First-principles data

Ba3In2P4 (C2/c), temperature: 600, carriers: electrons, doping: 19
functional: r2SCAN
AMSET n-type PF_best/PF_worst at 600 K and the optimal doping for the best axis: 1.2
peak dimensionless figure of merit for electron carriers at 600 K with an assumed phonon thermal conductivity κph: 0.51
electron deformation potential: 2.0 eV
clamped-ion permittivity ε∞ used for AMSET transport calculations: 8.5

copper aluminum telluride (CuAlTe2) (I-42d), temperature: 600, carriers: electrons, doping: 19
functional: r2SCAN
AMSET n-type PF_best/PF_worst at 600 K and the optimal doping for the best axis: 1.4
peak dimensionless figure of merit for electron carriers at 600 K with an assumed phonon thermal conductivity κph: 1.24
electron deformation potential: 2.5 eV
clamped-ion permittivity ε∞ used for AMSET transport calculations: 8.6

chalcopyrite BCuS2, temperature: 600, carriers: electrons, doping: 19
functional: r2SCAN
AMSET n-type PF_best/PF_worst at 600 K and the optimal doping for the best axis: 1.2
peak dimensionless figure of merit for electron carriers at 600 K with an assumed phonon thermal conductivity κph: 0.62
electron deformation potential: 3.3 eV
clamped-ion permittivity ε∞ used for AMSET transport calculations: 7.8
AMSET input static dielectric constant ε0: 9.1
ħω_po: 65 meV